Crystal & Symmetry & Case & Functional & Remark & Result \\
\hline
YOF (yttrium oxide fluoride) & Pbca, orthorhombic & temperature: 300 & r²SCAN & - & κ$_L$ along c at 300 K (r2SCAN-BTE) 6.73 W m⁻¹ K⁻¹ \\
Li3ScTi4Co2Ni3Ge5 & C2 & temperature: 600, bands: hse06, doping: 21 & Boltzmann transport at a constant relaxation time (r2SCAN's bands fitted to HSE06's, with spin-orbit coupling) & - & thermopower at 600 K for hole doping of 10²¹ cm⁻³ within the constant scattering time approximation 190 uV/K; m*$_{cond}$ (p = 10²¹ cm⁻³, T = 600 K) 1.93 m_e; N$_v$*K* (p = 10²¹ cm⁻³, T = 600 K) 3.5; p-type power factor maximised over carrier concentration at 600 K for a 10 fs scattering time 53.0 μW/(cm K²); (S²σ)_max for hole doping along the highest-PF axis (CRTA, τ = 10 fs, T = 600 K) 58.0 μW/(cm K²); p-type PF_best/PF_worst at 600 K and the optimal doping for the best axis 1.2 \\
ScNb$_4$C$_4$H & I4/m, tetragonal & - & r²SCAN & - & magnetization M 0.0 μB/atom \\
ScGaTi2TaSbO12 & Cm & - & r²SCAN & - & formation energy -2.8 eV per atom \\
ZnCo2S4 & Fd-3m & temperature: 300 & Boltzmann equation in the hybrid HSE06 & - & orientation-averaged phonon thermal conductivity at 300 K calculated with the HSE06 hybrid functional 30.6 W m⁻¹ K⁻¹; lowest directional lattice thermal conductivity at 300 K from the Boltzmann transport equation with HSE06 30.64 W m⁻¹ K⁻¹; ratio of largest to smallest principal lattice thermal conductivity at 300 K from the phonon Boltzmann equation at the HSE06 level 1.00; avg. phonon linewidth/frequency (300 K, BTE, HSE06) 0.46 %; coherence (tunnelling) conductivity normalised to total κ$_L$ at 300 K (HSE06 + BTE) 1.10 % \\
(211)-oriented Ni1 Rh1 Y2 surface & Fm-3m, cubic & no spin & r²SCAN & - & specific surface energy 1.3 J m-2 \\
CeCmO$_4$ & P4/nmm, tetragonal & - & r²SCAN & without scattering by electrons or spins & a-axis lattice thermal conductivity at 300 K (r2SCAN, phonon BTE) 10.79 W m⁻¹ K⁻¹; lattice thermal conductivity along the b axis at 300 K (BTE, r2SCAN) 10.79 W m⁻¹ K⁻¹; κ$_L$ along c at 300 K (r2SCAN-BTE) 8.40 W m⁻¹ K⁻¹; lattice contribution to the thermal conductivity at 300 K (directional average, single isotope per element, r2SCAN + BTE) 10.00 W m⁻¹ K⁻¹; LTC in the direction of easiest heat flow at 300 K from the phonon Boltzmann equation at the r2SCAN level 10.79 W m⁻¹ K⁻¹ \\
LaMnTe4 & P4/nmm & - & r2SCAN+rVV10 & - & energy width ΔE of the transparent range above the lowest plasmon resonance 0.00 eV; width of the spectral range with hyperbolic behavior 1.64 eV; chroma √(a*² + b*²) 17; CIE 1976 lightness (L*) 55; CIELAB red–green component 13; b* value -11 \\
Ir1 Na1 Se2 & R-3m, rhombohedral & - & r2SCAN+rVV10 & - & magnetization M 0.0 μB/atom \\
Nb1 O16 Rh4 V3 & P1, triclinic & - & r2SCAN+U & - & highest magnetic moment on any atom 0.86 Bohr magnetons; saturation magnetic polarisation J$_s$ 0.00 T \\
Cs6 Ga1 Sb4 Tl1 & P-1, triclinic & - & r²SCAN & - & shear modulus 4 GPa; elastic modulus 11 GPa \\
(01-14)-oriented C3 Nb2 Ti1 surface & P-3m1, trigonal & - & r²SCAN & - & E$_{vac}$ − E$_F$ 3.7 eV \\
As5 S3 Th4 & P4mm, tetragonal & - & r2SCAN+rVV10 & - & intermediate-to-maximum principal plasma frequency ratio 1; flat-surface absorptance averaged over the solar spectrum 50 %; daylight transmittance at a film thickness of 10 nm 52 %; Q$_{LSP}$ (−ε′/ε″) at 633 nm 0.00; 633 nm reflectivity 33 %; polarised reflectance contrast ΔR at 633 nm 4 points \\
C2 P1 Ta3 & R3m, rhombohedral & - & r2SCAN with spin-orbit coupling & - & average band spin splitting at the Fermi energy calculated with r2SCAN 54 meV \\
K$_2$ZnI$_4$ (dipotassium tetraiodozincate) & P2$_1$, monoclinic & - & HSE06 & - & computed E$_g$ (direct) 4.31 eV \\
CaRh2Si2 & I4/mmm & (001) surface & PBEsol & - & E$_{vac}$ − E$_F$ 2.5 eV \\